Q: What does DFT-PBEsol give for K<sub>2</sub>RuBr<sub>6</sub> (Fm-3m)?
A: The near-Fermi-level density of states (DOS, window half-width ≈ 0.4 eV) is 0.473 states/eV per atom, the spin polarisation near the Fermi level is -68.75 % and the maximum local spin moment is 1.324 μ_B.

Q: What does r2SCAN-L give for Fe<sub>Mo</sub> in TiNbMo<sub>2</sub> (P4/mmm) (substituted fraction x = 1/16)?
A: The near-Fermi-level density of states (DOS, window half-width ≈ 0.4 eV) is 1.139 states/eV per atom.

Q: What does DFT-PBEsol give for CaYRh2 (P4/mmm)?
A: The near-Fermi-level density of states (DOS, window half-width ≈ 0.4 eV) is 0.428 states/eV per atom.

Q: What does BEEF-vdW give for Sn<sub>4</sub>BiP<sub>2</sub> (C2/m)?
A: The near-Fermi-level density of states (DOS, window half-width ≈ 0.4 eV) is 0.419 states/eV per atom.

Q: What does DFT-HSE06 give for a neutral Ti vacancy in ScTi2Al4 (I4/mmm) (28-atom cell)?
A: The near-Fermi-level density of states (DOS, window half-width ≈ 0.4 eV) is 0.597 states/eV per atom.

Q: What does rev-vdW-DF2 give for Pb<sub>Ga</sub> in Ti<sub>3</sub>Ga<sub>2</sub>O (P4<sub>1</sub>32) (substituted fraction x = 1/8)?
A: The near-Fermi-level density of states (DOS, window half-width ≈ 0.4 eV) is 0.459 states/eV per atom.

Task: estimate the DFT-r2SCAN result for a neutral Zn vacancy in ZrZnGa2 (P4/mmm) (32-atom cell).
Answer: near-Fermi-level density of states (DOS, window half-width ≈ 0.4 eV) 0.251 states/eV per atom

Q: What does DFT-PBEsol give for V<sub>Sb</sub><sup>0</sup> (site 1 of 3) in InGa<sub>4</sub>P<sub>2</sub>Sb<sub>3</sub> (R3m) (30-atom supercell)?
A: The near-Fermi-level density of states (DOS, window half-width ≈ 0.4 eV) is 0.214 states/eV per atom.